Simulation summary

crystal  symmetry  theory  CIELAB lightness L*  CIE a*  b* value  chroma (C*ab)
Sb8S3  R-3m  r2SCAN+rVV10  81  -2  -1  2